Task: estimate the scalar-relativistic CCSD(T) result for the Li + Zn system (two neutral atoms in free space) (most stable electronic state found, E = 0 for the dissociated atoms) (remark: not checked against measurements).
Answer: interaction energy ΔE$_{int}$ at 0.3 Å 749.5 eV, interaction energy ΔE$_{int}$ at 0.35 Å 512.3 eV, interaction energy ΔE$_{int}$ at 0.4 Å 366.3 eV, interaction energy ΔE$_{int}$ at 0.45 Å 271.2 eV, interaction energy ΔE$_{int}$ at 0.5 Å 205.4 eV and interaction energy ΔE$_{int}$ at 0.6 Å 121.1 eV